First-principles data

| crystal | symmetry | theory | magnetic moment per atom [μB per atom] |
|---|---|---|---|
| rhombohedral TiMn₂NiO₆ | R3 | GGA-PBEsol | 0.40 |